First-principles data

ordered ReSTe$_{0.75}$Se$_{0.25}$ (R3m), -0.5% biaxial strain in the (0001) plane by rMS-RPBEl -> E$_{strain}$ 0.607 meV/atom, average in-plane stress (tensile positive) -0.879 GPa
ZrLi$_2$KCsSe$_4$ (P2), -2% uniaxial strain along [100] by r²SCAN -> E$_{strain}$ 1.191 meV/atom, uniaxial stress σ (positive in tension) -0.619 GPa
GaAlPAs (R3m), -2% uniaxial strain along [0001] by PET-MAD-S 1.6+D3(BJ) (machine-learned potential) -> E$_{strain}$ 3.722 meV/atom, uniaxial stress σ (positive in tension) -2.833 GPa
Ca3GaO (Pm-3m), +1.6% biaxial strain in the (001) plane by MACE-MPA-0 (machine-learned potential) -> E$_{strain}$ 2.508 meV/atom, average in-plane stress (tensile positive) 1.118 GPa
wurtzite BeS (P63mc), +2% biaxial strain in the (0001) plane, other dimensions held by AM05 -> E$_{strain}$ 8.095 meV/atom, average in-plane stress (tensile positive) 4.412 GPa
HfCdN$_2$ (R-3m), +1.6% biaxial strain in the (0001) plane, other dimensions held by DFT-LDA -> E$_{strain}$ 9.789 meV/atom, average in-plane stress (tensile positive) 8.351 GPa
Ca$_4$OS$_3$ (Pmn2$_1$), +2.4% shear strain between [100] and [010] by BEEF-vdW -> E$_{strain}$ 0.195 meV/atom, shear stress 0.099 GPa
geikielite (magnesium titanium trioxide) (R-3), +1% biaxial strain in the (11-20) plane by BEEF-vdW -> E$_{strain}$ 1.680 meV/atom, average in-plane stress (tensile positive) 2.796 GPa
AuBa$_2$Sb (Fm-3m), +4.5% biaxial strain in the (001) plane by rSCAN -> E$_{strain}$ 32.81 meV/atom, average in-plane stress (tensile positive) 3.134 GPa
ordered Hg$_{0.2}$Zn$_{0.8}$Se$_{0.4}$Te$_{0.6}$ (R3m), +2.4% uniaxial strain along [11-20] by r2SCAN+D4 -> E$_{strain}$ 2.836 meV/atom, uniaxial stress σ (positive in tension) 1.381 GPa
GeSi$_2$ (I4$_1$/amd), +0.8% biaxial strain in the (001) plane by r²SCAN -> E$_{strain}$ 1.353 meV/atom, average in-plane stress (tensile positive) 1.384 GPa
zinc-blende ZnO, +1.6% biaxial strain in the (110) plane by vdW-DF2 -> E$_{strain}$ 4.062 meV/atom, average in-plane stress (tensile positive) 3.230 GPa
InPS3Se (P1), +3% uniaxial strain along [001] by PET-OMAD-S+D3(BJ) (machine-learned potential) -> E$_{strain}$ 2.423 meV/atom, uniaxial stress σ (positive in tension) 1.121 GPa
4H-SnS2 (P63mc), +3.6% shear strain between [0001] and [1-100] by rVV10 -> E$_{strain}$ 0.945 meV/atom, shear stress 0.347 GPa
KTaO$_3$ (potassium metatantalate) (Pm-3m), -1.2% uniaxial strain along [001] by GGA-PBEsol -> E$_{strain}$ 2.559 meV/atom, uniaxial stress σ (positive in tension) -5.495 GPa
NaKCs$_2$OI$_2$ (Immm), +1.2% biaxial strain in the (001) plane by GGA-PBEsol -> E$_{strain}$ 1.329 meV/atom, average in-plane stress (tensile positive) 0.470 GPa